Simulation summary

- Σ5(310) boundary in Mo with co-segregated C (interstitial positions 1 and 2) and O (small-volume substitutional position): PET-MAD (a learned potential) segregation energy per defect -1.32 eV, excess volume 1.47 Å
- Ir Σ3(111) grain boundary with Si substituted at the loose site (2× supercell): PET-MAD (a learned potential) segregation energy per defect -0.0761 eV, excess volume 0.964 Å
- oxygen atom migrating along the Si⁰–Si⁺–O linkage at the (001) Si–SiO2 boundary (entry 29 of model A, Si–Si = 2.37 Å, Si–O–Si = 141°): PET-MAD (a learned potential) energy change in the hop 4.61 eV, migration barrier 5.03 eV
- O on Re(0001) under -2% strain: the mean of r²SCAN and BEEF-vdW (remark: may be unconverged) change in work function at 1/4 ML 0.10 eV
- O on Zr(0001) under -2% strain: PET-MAD (a learned potential) O adsorption energy at 1/4 ML -7.03 eV, O adsorption energy from 1/4 to 1/2 ML -6.67 eV, O adsorption energy from 1/2 to 1 ML -6.53 eV, upright O vibration at 1/4 ML 457 cm⁻¹
- insertion B(OH) + H3C–SnH3 → H3C–B(OH)–SnH3: CCSD(T) at the basis limit insertion barrier 95.62 kJ/mol, reaction energy -230.66 kJ/mol, singlet-triplet gap of the attacker 299.75 kJ/mol
- C for Si in plane 3 (site 1, with 4 Si as neighbours) at a contact of amorphous Ni0.50Si0.50 on Si, sample 3: a tunnelling model on r²SCAN (VASP, relaxed) log10 of the contact resistivity in Ω cm² -8.79
- substitutional Sb on Si site 1 (1 Ge and 3 Si neighbors) in layer 4 of the a-Ti0.50(Si,Ge)0.50/Si0.5Ge0.5 interface (sample 21): r²SCAN (VASP, relaxed) segregation energy from the bulk -0.432 eV, shift of the electron barrier -0.689 eV, volume added by the dopant 10.5 Å³
- phosphorus incorporated on the silicon site surrounded by 2 Ti, 1 Ge and 2 Si (plane 1, site 3) in sample 1 of Si0.5Ge0.5 contacted with amorphous Ti0.62(Si,Ge)0.38: r²SCAN (VASP, relaxed, force limit: 0.01) segregation energy from the bulk -1.22 eV, shift of the electron barrier -0.188 eV, volume added by the dopant -1.87 Å³
- Σ11(113) molybdenum grain boundary containing an interstitial carbon impurity at site 1: PET-MAD (a learned potential) segregation energy per defect -2.41 eV, boundary energy 0.599 J/m², excess volume 0.277 Å
- Σ13(510) grain boundary in Cu with S in hole 1 and O in hole 3 and its roomy atom taken out and its tight atom taken out: r²SCAN (our DFT code, on a learned potential's structure) specific resistance 1.233 fΩ m²
- Sb substituting for Si in atomic layer 1 of the interface between amorphous Ti0.50Si0.50 and Si (site 4, coordinated by 2 Ti and 2 Si, sample 8): PET-MAD (a learned potential, unrelaxed) segregation energy from the bulk -1.66 eV
- oxygen on Rh(111), after 30 L of O2 at 200 K: kinetic Monte Carlo on PET-MAD (a learned potential) oxygen coverage 0.86 ML
- oxygen on a monolayer of Ru on Ir(111) at +7.5% strain: the mean of r²SCAN and BEEF-vdW O adsorption energy at 1/4 ML -3.37 eV, O adsorption energy from 1/4 to 1/2 ML -2.59 eV, change in work function at 1/4 ML 0.27 eV, upright O vibration at 1/4 ML 411 cm⁻¹, energy of swapping the top two layers under oxygen 0.18 eV/atom
- B for Si in the film (site 8, with 8 Ti and 1 Si as neighbours) at a contact of amorphous Ti0.50Si0.50 on Si, sample 7: PET-MAD (a learned potential, unrelaxed) segregation energy from the bulk -0.392 eV
- O/Be(1 ML)/Co(0001) (ε = -1%): r²SCAN (VASP) O adsorption energy at 1/4 ML -4.47 eV, O adsorption energy from 1/4 to 1/2 ML -5.21 eV, O adsorption energy from 1/2 to 1 ML -4.93 eV
- reaction between F(H3C)(H3SiO)Si-OSiH3 and HF: OrbMol (a learned potential, on PBE0 structures) barrier 0.730 eV, reaction energy -0.177 eV
- In substituting for Si in plane 3 (site 1, 4 Si neighbors) at the a-Ti0.62Si0.38/Si interface, sample 1: r²SCAN (VASP, relaxed, spin orbit: False) segregation energy from the bulk -0.464 eV, shift of the electron barrier 0.281 eV, volume added by the dopant 6.50 Å³
- As hopping along Si⁰-Si³⁺-O at a Si(001)/SiO2 interface, model A (entry 2: Si-Si 2.33 Å, Si-O-Si 124°) at -1.2% strain: HSE06 (VASP, on relaxed structures, arrangements: 3) formation energy relative to the atom in crystalline Si 1.93 eV, energy change in the hop 2.01 eV
- C-decorated (10-11) grain boundary of Ru (interstitial site no. 2): r²SCAN (our DFT code, on a learned potential's structure) specific resistance 0.6588 fΩ m²
- Σ3(112) CSL boundary in Ir hosting oxygen in interstitial void no. 1: DFT-r2SCAN excess volume 0.594 Å, specific resistance 0.6624 fΩ m²
- O2 with 1/2 ML coadsorbed O on a single-layer Zn film on Ir(111): PET-MAD (a learned potential) O2 dissociation barrier 0.00 eV, O2 dissociative adsorption energy -7.04 eV
- Ga migration along Si⁴⁺-O-Si⁴⁺ in amorphous SiO2 containing an oxygen vacancy (across site 47, Si-O-Si angle 167°): DFT-HSE06 formation energy relative to the atom in crystalline Si 2.67 eV, energy change in the hop -0.136 eV, migration barrier 0.0191 eV
- a-Ti0.50Si0.50/Si contact sample #10 with Si-site Se in the film (site #9, neighbors 5 × Ti, 1 × Si): HSE06 + spin-orbit coupling segregation energy from the bulk -1.82 eV, shift of the electron barrier 0.0031 eV
- B hopping along O-Si⁴⁺-O at a Si(001)/SiO2 interface, model B (around 31: Si-O-Si 157° and 141°): PET-MAD (a learned potential) energy change in the hop -0.106 eV, migration barrier 0.954 eV
- In substituting for Si in atomic layer 2 of the interface between amorphous Hf0.50Si0.50 and Si (site 3, coordinated by 2 Hf and 4 Si, sample 3): PET-MAD (a learned potential, unrelaxed) segregation energy from the bulk -0.631 eV
- B-doped Cu Σ13(134) boundary (dopant on the loose substitutional site): PET-MAD (a learned potential) segregation energy per defect -1.30 eV, boundary energy 0.273 J/m², excess volume 0.368 Å
- a Σ11(332) grain boundary in Cu with its tight atom taken out: PET-MAD (a learned potential) segregation energy per defect -1.19 eV, boundary energy 0.768 J/m², excess volume 0.221 Å
- germanium diffusion via O–Si⁴⁺–O around site 20 in the -5.0%-strained SiO2/Si(110) interface model D (∠Si–O–Si = 140° and 144°): r²SCAN (CP2K, on a learned potential's structure) energy change in the hop -1.83 eV, migration barrier 0 eV
- S-decorated (11-21) grain boundary of Ru (interstitial site no. 3): DFT-r2SCAN segregation energy per defect -0.964 eV, boundary energy 0.284 J/m², excess volume 0.762 Å, specific resistance 0.838 fΩ m²
- insertion N(NH2) + H3Si–SiH3 → H3Si–N(NH2)–SiH3: r²SCAN (Psi4) insertion barrier -8.41 kJ/mol, reaction energy -280.82 kJ/mol, singlet-triplet gap of the attacker 33.56 kJ/mol
- the insertion of In(CH3) into ClH2Si-SnH3: MP2 (PySCF, basis: jun-cc-pV(Q+d)Z) insertion barrier 57.69 kJ/mol, reaction energy -67.59 kJ/mol, singlet-triplet gap of the attacker 203.89 kJ/mol